When a C atom (in C4H13N2Si; bonded to 3 H and N; one of 4 alike) of reacted SiH(NMe2)3 (split into C4H13N2Si (on Hf and O) and C2H6N (on Hf)) on bare monoclinic-phase HfO2 (001) substrate (coverage 0.95 per nm²) is calculated with HSE06 ΔSCF on r2SCAN+rVV10 geometries (remark: not checked against measurements; the surface is metastable, as it has a lower form; other products may be lower), the C 1s core-level shift relative to C bonded to 3 H and N in gas-phase SiH(NMe2)3 is 0.18 eV.